Computed values

At the LDA level, a (010) film of TiSi (about 8 Å thick) shows a density of states within about 0.2 eV of the Fermi energy of 0.887 states/eV per atom. According to r2SCAN, the (111) surface of fluorite-type CoSi2 [Fm-3m] (18.4 Å film) has a surface energy of 1.71 J/m2. According to r2SCAN, a 2D sheet of NbSSe (remark: doubtful) has an E_vac − EF of 5.80 eV. According to PBEsol, Al-site Zn (Zn_Al) in FeIrAl2 [Fm-3m, cubic] (12.5% Zn substitution) (remark: doubtful) has a density of states within about 0.4 eV of the Fermi energy of 0.718 states/eV per atom and a spin polarisation near the Fermi level of -50.99 %. According to PBE, a (100)-oriented surface of TiBrCl [P4/nmm, tetragonal] (6.9 Å thick film) has a maximum site-projected spin moment of 1.462 Bohr magnetons. According to revTPSS, a neutral Mo interstitial in wulfenite (PbMoO4) [I41/a] (24-atom cell) has a computed largest gap near EF of 0.923 eV and a computed E_LUMO − E_HOMO of 0.923 eV. According to LDA, a neutral vacant Sn site (Va_Sn) (site 2 of 2) in LiSbSn2O6 [R3, rhombohedral] (30-atom simulation cell, with respect to the elemental phases) (remark: doubtful: it includes the strain energy of another functional's geometry) has a defect formation enthalpy ΔHf of 3.55 eV. At the PBE level, Al-site Hg (Hg_Al) (next to 8 Al and 4 Ga) in GaAl3 [Cmmm, orthorhombic] (1/24 substitution) (remark: doubtful: it includes the strain energy of another functional's geometry) shows a substitution energy of 0.55 eV. According to LDA, a (100)-oriented surface of Cd2SSe [Pmn2_1, orthorhombic] (4.2 Å thick film) has an EA of 4.00 eV. At the PBEsol level, S-site As (As_S) (7-fold site) in K6ZnS4 [P6_3mc, hexagonal] (12.5% As substitution) shows an a-axis lattice constant of 9.711 angstrom, a lattice parameter c of 7.665 angstrom, a mean nearest-neighbor distance dNN of the dopant site of 2.470 angstrom and a per-atom volume change ΔV/V0 of 2.263 %. According to r2SCAN, Ruddlesden-Popper Sr2ZrO4 [I4/mmm] has a V/N of 15.5 Å^3/atom. According to vdW-DF-cx, a neutral vacant Hf site (Va_Hf) (site 2 of 2) in Hf2ZrCN2 [Imm2, orthorhombic] ((001) biaxial strain ε = -1% (indexed on the ordered crystal's axes), 30 atoms per cell) has a density of states within about 0.4 eV of the Fermi energy of 0.205 states/eV per atom. According to PBE, a (11-20)-oriented surface of Ti3NbAl2C2 [P3m1, trigonal] (4.6 Å thick film) has an E_vac − EF of 3.74 eV. At the PBEsol level, GaNbSi2 [P2_1, monoclinic] shows a V/N of 15.0 Å^3/atom. According to PBEsol, a (110)-oriented surface of LiGe2N3 [Cmc2_1, orthorhombic] (14.3 Å thick film) has an ionization energy of 5.76 eV. At the r2SCAN level, a neutral native Ta interstitial (Ta_i) in TaNbSi2C4 [P3m1, trigonal] (periodic cell with 32 atoms) shows a density of states within about 0.4 eV of the Fermi energy of 0.240 states/eV per atom. At the PBEsol+D3(BJ) level, a (111)-oriented surface of cuprous oxide [Pn-3m, cubic] (7.3 Å thick film) (remark: doubtful: it includes the strain energy of another functional's geometry) shows a surface energy of 1.36 J/m2. According to PBE, zincblende magnesium selenide has a computed largest gap near EF of 2.681 eV and a computed E_LUMO − E_HOMO of 2.681 eV. When MgSe (F-43m) is measured, the band gap is 4.05 eV (zinc blende, 300 K). At the revPBE level, the (100) surface of rutile SnO2 [P42/mnm] (4.8 Å film) shows an EA of 5.79 eV. As measured, SnO2 (rutile, P42/mnm) has an electron affinity of 4.5 eV (approximate, from conduction band minimum versus vacuum). At the LDA level, a (001)-oriented surface of MgHf2O5 [Cmcm, orthorhombic] (10.4 Å thick film) shows a computed band gap of 3.79 eV. According to PBE, YSc2N3 [C2/m] has an average nearest-neighbor distance around Y (CN = 6) of 2.363 angstrom. According to RPBE, a (100)-oriented surface of FeAlF5 [Immm, orthorhombic] (7.2 Å thick film) (remark: doubtful: it includes the strain energy of another functional's geometry) has a surface energy of 0.58 J/m2. According to PBE, a (0001)-oriented surface of A-type lutetium oxide [P-3m1, trigonal] (17.3 Å thick film) has an ionization energy of 6.59 eV. According to revTPSS, a (001)-oriented surface of tetragonal gamma-lithium aluminate (4.7 Å thick film) has an ionization energy of 6.07 eV. According to PBE, a neutral W-on-Mo antisite in a sheet of WMoS4 (36-atom cell) has a z_max − z_min of the atomic positions of 3.140 angstrom, an average nearest-neighbor outward relaxation at the defect site of 0.000 angstrom and a greatest distance moved by any host atom of 0.006 angstrom. At the PET-MAD-S 1.6 (machine-learned potential) level, a neutral vacant Te site (Va_Te) in W2Se3Te [P-3m1, trigonal] (36-atom simulation cell, with respect to the elemental phases) (remark: doubtful: it includes the strain energy of another functional's geometry) shows a defect formation enthalpy ΔHf of 1.98 eV. At the r2SCAN level, ScInN2 [C2/m, monoclinic] shows a V/N of 12.0 Å^3/atom. At the PBEsol level, a (100) film of Ta3Ga2 (about 10 Å thick) shows an E_vac − EF of 4.45 eV. According to PBEsol, Pt3PdSi4 [Pm] has a density of states within about 0.4 eV of the Fermi energy of 0.269 states/eV per atom. According to PBEsol, TiSiN2O [Cc] has an a-axis lattice constant of 9.543 angstrom, a cell length b of 5.806 angstrom and a lattice parameter c of 5.086 angstrom. At the r2SCAN level, ZrVB4 [Immm, orthorhombic] shows a density of states within about 0.4 eV of the Fermi energy of 0.330 states/eV per atom. At the PBEsol level, a (010)-oriented film of rhodium silicide (thickness of about 9 Å, with substitution of the outermost Rh by Ir) shows an E_vac − EF of 4.80 eV.